First-principles data

Q: What does r2SCAN with HSE06 band edges give for interstitial Ta in BN (F-43m) (remark: a lower state may be missing; an unsure finite-size correction; the guest may have taken a host atom's site)?
A: The no-phonon line energy for electron trapping by the defect in charge state +3 is 3.51 eV, the reorganization energy for electron capture by the q = +3 defect is 0.45 eV, the mean phonon energy ħω for electron capture at q = +3 is 132 meV, the lower bound on the electron–phonon coupling strength (Huang–Rhys S) for electron capture at defect charge +3 is 3.4, the classical barrier for nonradiative electron capture in the +3 charge state is 5.19 eV and the PL band width W(300 K) for electron capture by the +3 state is 0.58 eV.

Task: estimate the HSE result for a molybdenum substitutional on aluminum (Mo_Al) in ordered In₀.₂₅Al₀.₇₅P (P4̄3m, no. 215) (atomically ordered alloy).
Answer: ZPL for capture of a valence-band hole (initial charge state 0) 1.20 eV, lattice relaxation energy for hole capture by the 0 charge state 0.23 eV, average vibrational quantum for hole capture by a center of charge 0 39 meV, lower limit of the Huang-Rhys parameter for hole capture at q = 0 6.0, classical barrier for nonradiative hole capture in charge state 0 1.02 eV and peak photon energy emitted if hole capture by the 0 charge state is radiative 0.97 eV

Task: estimate the r2SCAN with HSE06 band edges result for Ba on B's site in cubic BAs (F-43m) (remark: this method missed its lab check on levels).
Answer: ZPL for capture of a valence-band hole (initial charge state -1) 1.04 eV, lattice relaxation energy for hole capture by the -1 charge state 0.15 eV, average vibrational quantum for hole capture by a center of charge -1 37 meV, lower limit of the Huang-Rhys parameter for hole capture at q = -1 4.1, classical barrier for nonradiative hole capture in charge state -1 1.28 eV and emission bandwidth at 300 K for hole capture by a center of charge -1 0.23 eV

Task: estimate the r2SCAN with HSE06 band edges result for a tungsten substitutional on magnesium (W_Mg) in normal spinel magnesium aluminum oxide.
Answer: ZPL for capture of a valence-band hole (initial charge state +1) 4.51 eV, lattice relaxation energy for hole capture by the +1 charge state 1.69 eV, average vibrational quantum for hole capture by a center of charge +1 64 meV, lower limit of the Huang-Rhys parameter for hole capture at q = +1 26.2, classical barrier for nonradiative hole capture in charge state +1 1.18 eV and emission bandwidth at 300 K for hole capture by a center of charge +1 0.84 eV

Task: estimate the HSE result for a barium substitutional on aluminum (Ba_Al) in ordered Ga₀.₁₂₅Al₀.₈₇₅N (Cm, no. 8) (atomically ordered alloy, substitution at the 2a Wyckoff site, 4 neighbouring N atoms, average site–N distance 1.90 Å) (remark: a lower state may be missing; not checked against measurements).
Answer: no-phonon line energy for electron trapping by the defect in charge state 0 3.65 eV, reorganization energy for electron capture by the q = 0 defect 0.77 eV, mean phonon energy ħω for electron capture at q = 0 67 meV, lower bound on the electron–phonon coupling strength (Huang–Rhys S) for electron capture at defect charge 0 11.6, classical barrier for nonradiative electron capture in the 0 charge state 2.68 eV and PL peak position for radiative electron capture by the 0 charge state 2.88 eV

Q: What does HSE give for a potassium substitutional on scandium (K_Sc) in cubic scandia (Ia3̄, no. 206) (site 8a, first coordination shell 6 × O, average site–O distance 2.12 Å) (remark: a charge may not be stable)?
A: The no-phonon line energy for electron trapping by the defect in charge state -1 is 4.61 eV, the reorganization energy for electron capture by the q = -1 defect is 1.44 eV, the mean phonon energy ħω for electron capture at q = -1 is 62 meV, the lower bound on the electron–phonon coupling strength (Huang–Rhys S) for electron capture at defect charge -1 is 23.4, the classical barrier for nonradiative electron capture in the -1 charge state is 1.74 eV and the PL peak position for radiative electron capture by the -1 charge state is 3.17 eV.

Task: estimate the DD-RSH-CAM result for a rhenium substitutional on lithium (Re_Li) in ferroelectric LN (remark: a charge may not be stable).
Answer: no-phonon line energy for electron trapping by the defect in charge state +4 3.14 eV, reorganization energy for electron capture by the q = +4 defect 1.19 eV, mean phonon energy ħω for electron capture at q = +4 82 meV, lower bound on the electron–phonon coupling strength (Huang–Rhys S) for electron capture at defect charge +4 14.5, classical barrier for nonradiative electron capture in the +4 charge state 0.79 eV and PL peak position for radiative electron capture by the +4 charge state 1.95 eV

Task: estimate the r2SCAN with HSE06 band edges result for interstitial ruthenium (Ruᵢ) in rhombohedral BTO (remark: a lower state may be missing; a charge may not be stable).
Answer: ZPL for capture of a valence-band hole (initial charge state +2) 2.19 eV, lattice relaxation energy for hole capture by the +2 charge state 0.98 eV, average vibrational quantum for hole capture by a center of charge +2 53 meV, lower limit of the Huang-Rhys parameter for hole capture at q = +2 18.7, classical barrier for nonradiative hole capture in charge state +2 0.37 eV and emission bandwidth at 300 K for hole capture by a center of charge +2 0.61 eV

Task: estimate the DD-RSH-CAM result for a beryllium substitutional on lithium (Be_Li) in ferroelectric lithium tantalate (remark: this method missed its lab check on levels).
Answer: ZPL for capture of a valence-band hole (initial charge state 0) 5.96 eV, lattice relaxation energy for hole capture by the 0 charge state 0.81 eV, average vibrational quantum for hole capture by a center of charge 0 93 meV, lower limit of the Huang-Rhys parameter for hole capture at q = 0 8.7, classical barrier for nonradiative hole capture in charge state 0 8.13 eV and peak photon energy emitted if hole capture by the 0 charge state is radiative 5.15 eV

Task: estimate the DD-RSH-CAM result for interstitial tungsten (Wᵢ) in clausthalite (lead(II) selenide) (remark: a lower state may be missing; this method missed its lab check on levels).
Answer: ZPL for capture of a valence-band hole (initial charge state +3) 0.36 eV, lattice relaxation energy for hole capture by the +3 charge state 0.17 eV, average vibrational quantum for hole capture by a center of charge +3 15 meV, lower limit of the Huang-Rhys parameter for hole capture at q = +3 11.5 and classical barrier for nonradiative hole capture in charge state +3 0.05 eV

Q: What does DD-RSH-CAM give for a magnesium substitutional on carbon (Mg_C) in silicon carbodiimide nitride (Aea2, no. 41)?
A: The ZPL for capture of a valence-band hole (initial charge state -2) is 4.44 eV, the lattice relaxation energy for hole capture by the -2 charge state is 2.07 eV, the average vibrational quantum for hole capture by a center of charge -2 is 61 meV, the classical barrier for nonradiative hole capture in charge state -2 is 0.68 eV, the peak photon energy emitted if hole capture by the -2 charge state is radiative is 2.37 eV and the emission bandwidth at 300 K for hole capture by a center of charge -2 is 0.92 eV.

Q: What does r2SCAN+rVV10 with HSE06 band edges give for a titanium substitutional on germanium (Ti_Ge) in ordered GeSe₀.₂₅S₀.₇₅ (P1̄, no. 2) (ordered alloy, Wyckoff position 2i, coordinated by 3 S at an average distance of 2.44 Å) (remark: this method missed its lab check on levels)?
A: The no-phonon line energy for electron trapping by the defect in charge state +1 is 0.95 eV, the reorganization energy for electron capture by the q = +1 defect is 0.17 eV, the mean phonon energy ħω for electron capture at q = +1 is 31 meV, the lower bound on the electron–phonon coupling strength (Huang–Rhys S) for electron capture at defect charge +1 is 5.4, the classical barrier for nonradiative electron capture in the +1 charge state is 0.91 eV and the PL band width W(300 K) for electron capture by the +1 state is 0.23 eV.

Task: estimate the r2SCAN with HSE06 band edges result for interstitial phosphorus (Pᵢ) in zinc-blende ZnS (F4̄3m, no. 216) (remark: a lower state may be missing).
Answer: no-phonon line energy for electron trapping by the defect in charge state +1 1.98 eV, reorganization energy for electron capture by the q = +1 defect 1.78 eV, mean phonon energy ħω for electron capture at q = +1 18 meV, lower bound on the electron–phonon coupling strength (Huang–Rhys S) for electron capture at defect charge +1 97.8 and classical barrier for nonradiative electron capture in the +1 charge state 0.01 eV

Task: estimate the HSE result for interstitial titanium (Tiᵢ) in zircon (ZrSiO₄) (remark: a lower state may be missing; this method missed its lab check on levels).
Answer: ZPL for capture of a valence-band hole (initial charge state +2) 3.36 eV, lattice relaxation energy for hole capture by the +2 charge state 0.99 eV, average vibrational quantum for hole capture by a center of charge +2 80 meV, lower limit of the Huang-Rhys parameter for hole capture at q = +2 12.3, classical barrier for nonradiative hole capture in charge state +2 1.43 eV and peak photon energy emitted if hole capture by the +2 charge state is radiative 2.37 eV